Simulation summary

We ran rev-vdW-DF2 on CCC* dissociation into C2* and C* on Ru(0001) (remark: not checked against measurements) and found that its energy of reaction with all species adsorbed separately is -0.27 eV. We ran DFT-r2SCAN on an O atom (bonded to 3 Ga at 1.87 to 2.00 Å) in amorphous gallium zinc oxide with an atomic Ga:Zn ratio of 5:1 (pristine, quenched model 2) (remark: such values missed their lab check; a learned potential made the glass) and found that its NQCC C_Q for ¹⁷O is 5.51 MHz and its quadrupolar asymmetry parameter η$_Q$ is 0.65. When the reaction Be (adatom) + Ga (top layer) → Be (top layer) + Ga (adatom) (an adatom's exchange into the top layer) on clean GaP(110) (1.25 nm² cell) is calculated with HSE06-D3(BJ)//r²SCAN+rVV10 (remark: not checked against measurements), the activation barrier from an intermediate is 0.71 eV and the backward barrier from an intermediate is 1.77 eV. We ran B2GP-PLYP-D3(BJ)//ωB97X-D3(BJ) on gaseous TiBr2 (name: titanium dibromide) (remark: not checked against measurements; a ground state's spin is unsure) and found that its adiabatic electron affinity (AEA) is 1.35 eV and its negative-ion vertical detachment energy is 1.54 eV. We ran PBEsol on r²SCAN geometries on a Si substitutional on Ta ($\mathrm{Si_{Ta}}$) in CTa$_2$ (P$\bar{3}$m1) (Δμ$_i$ ≤ 0 and vacancy E$_f$ ≥ 0 as the only bounds on the rich limits, no limits from other compounds) (remark: not checked against measurements) and found that its solution energy of Si under Ta-rich conditions, relative to bulk Si is 2.77 eV and its solution energy of Si under C-rich conditions, relative to bulk Si is 1.77 eV. When the reaction O-H* + InEt3 → O-InEt2* + C2H6 (first ligand exchange) on hydroxylated β-Ga$_2$O$_3$(010) with a terminal-OH coverage of 5.8 per nm² and a bridging-OH coverage of 5.8 per nm² (in-plane supercell area 1.37 nm²) is calculated with transition-state theory on ωB97M-V//r²SCAN+rVV10 (remark: r2SCAN+rVV10 missed its lab check on barriers), the log10 of the rate constant in s⁻¹ from the adsorbed state at 100 °C is 4.5, the log10 of the rate constant in s⁻¹ from the adsorbed state at 200 °C is 6.1, the log10 of the rate constant in s⁻¹ from the adsorbed state at 300 °C is 7.1 and the log10 of the rate constant in s⁻¹ from the adsorbed state at 400 °C is 7.9. When 1/2[10$\bar{1}$](111) slip in AuCu (P4/mmm) is calculated with RPBE on r²SCAN geometries (remark: not checked against measurements), the unstable stacking fault energy γ$_{usf}$ with relaxation only normal to the slip plane is 226 mJ/m² and the generalized stacking fault energy (GSFE) at the end of the slip path, relaxed only normal to the fault plane is 140 mJ/m². We ran r²SCAN+rVV10+SOC on substitutional Si on the Te site in freestanding 2H-MoTe$_2$ monolayer (remark: such values missed their lab check) and found that its (0/-1) defect level above the top of the valence band is 1.03 eV, its (0/-1) defect level below the bottom of the conduction band is 0.01 eV and its ε(0/-1) − E$_{vac}$ is -3.92 eV. We ran r²SCAN-D4/SMD//B3LYP-D4 on the aqueous cleavage of the B-O bond of B(OH)2-OSi(OH)3 (a cluster model of borosilicate glass) by acetic acid (3 additional explicit water molecules, 1 M etchant, associative mechanism) (remark: this method missed its lab check) and found that its Gibbs free energy of the reactant complex relative to the separated reactants at 25 °C is 10.1 kJ mol⁻¹, its Gibbs free energy of the first transition state (B-O bond formation and H transfer) relative to the separated reactants at 25 °C is 38.7 kJ mol⁻¹, its ΔG(INT1, adduct) at 25 °C relative to separated reactants is 37.5 kJ mol⁻¹, its Gibbs energy ΔG of the 2nd intermediate (addition complex) relative to the infinitely separated reactants at 25 °C is 46.9 kJ mol⁻¹, its Gibbs energy ΔG of the B–O bond-breaking transition state TS3 at 25 °C referenced to infinitely separated reactants is 57.7 kJ mol⁻¹ and its ΔG$_{PC}$ relative to isolated reactants (T = 25 °C) is 40.2 kJ mol⁻¹. When a surface Hf atom (bonded to 6 O, and to O of the adsorbate; 1.8 Å below the adsorbate-free surface's top heavy atom; one of 2 alike) beside reacted EtCOOH (split into C3H5O2 (on Hf) and H (on O)) on hydroxyl-covered monoclinic HfO$_2$($\bar{1}$11) with OH densities of 2.3 nm⁻² (terminal) and 2.3 nm⁻² (bridging) (at a coverage of 0.76/nm²) is calculated with r²SCAN ΔSCF on r²SCAN+rVV10 geometries (remark: its lab check passed, but had no case like this; its calibration, in a metal, may not carry over; other products may be lower; less sure for a transition metal in a compound), the Hf 4f7/2 binding energy (referenced to the vacuum level of the adsorbate-free surface, calibrated to one measured line) is 21.45 eV. When initially bare GaN(10-10), after replacing 3.0 N per nm² by 3 Cl each (0.99 nm² cell) is calculated with r²SCAN+rVV10 (remark: a rebuilt layer, which a real surface needn't reach), the average Bader charge, before surface modification, on surface Ga atoms that receive 1 added Cl is 1.62 e, the mean QTAIM (Bader) atomic charge of surface Ga in the modified surface, 1 added Cl attached is 1.66 e, the mean d(Ga–N) of intact back bonds, pre-modification, surface Ga receiving 1 added Cl is 1.909 Å and the mean interatomic distance along intact Ga–N back bonds in the modified surface, for surface Ga binding 1 added Cl is 1.907 Å. When a-InGaZnO$_4$:O_i (at a site where it rests at charge 0 as a peroxide ion, with O bonded to Zn at 2.05 Å, Ga at 2.07 Å, and O bonded to Ga at 1.95 Å, Zn at 2.10 Å, In at 2.28 Å) is calculated with HISS (remark: a learned potential made the glass; not checked against measurements, and a related check on crystals missed; a single hole may be bound too weakly; one site in one model), the (0/-1) defect level below the bottom of the conduction band is 1.58 eV, the (-1/-2) defect level below the bottom of the conduction band is 1.55 eV, the (0/-1) defect level above the top of the valence band is 1.67 eV and the (-1/-2) defect level above the top of the valence band is 1.70 eV. We ran B2GP-PLYP-D3(BJ)//ωB97X-D3(BJ) on the gas-phase dissociative ionization e⁻ + Cu(NHMe) → Cu⁺ + NHMe + 2 e⁻ (remark: not checked against measurements) and found that its thermochemical threshold at 0 K is 10.01 eV. When a Ga atom (neighbours O at 1.79, 1.84 and 1.84 Å; nearest metal In at 3.01 Å; 2.13 Å from the defect) with the most spin in its sphere at an O vacancy (charge +1; the missing O was bonded to 2 In, 1 Ga and 1 Zn; nearest metals Ga at 2.1 Å, In at 2.2 Å, In at 2.5 Å, Zn at 2.5 Å and In at 3.5 Å) in amorphous InGaZnO_x (In/Ga/Zn molar ratio 5/1/3) is calculated with HSE06 on r²SCAN geometries (remark: not checked against measurements; a learned potential made the glass; the structure isn't a minimum in HSE06; it may ionize in a larger cell; this method's Ga and In couplings were 30 to 70% too small in two measured radicals; the isotropic part lacks core polarization; this form is never the stable one in HSE06), the isotropic hyperfine parameter for ⁶⁹Ga is 579 MHz, the ⁶⁹Ga principal hyperfine coupling (smallest in magnitude) is 545 MHz, the intermediate-magnitude ⁶⁹Ga A-tensor principal component is 547 MHz and the ⁶⁹Ga hyperfine tensor eigenvalue of greatest magnitude is 646 MHz. We ran PBEsol on r²SCAN geometries on slip by [010] on (101) in PdSi (Pnma) (between atomic planes 1.55 Å apart, axes b < a < c) (remark: not checked against measurements) and found that its unstable stacking fault energy γ$_{usf}$ with in-plane relaxation also allowed is 1016 mJ/m². We ran r²SCAN+rVV10 on the band of the antisymmetric B-Cl stretch of Cl bonded to B (one mode per cell) at the reacting site after the step BCl3(g) → BCl2* + Cl* (at the two atoms of one dimer (bare Si and bare Si)) on H/Si(001)-(2×1) (fully covered apart from the reacting sites) (2.4 nm² per periodic cell) (remark: not checked against measurements; this method's intensities are noisy on Si and Ge, and weak ones by twofold or more; the product may have lower forms) and found that its infrared intensity per cell for polarization perpendicular to the surface is 29 km/mol.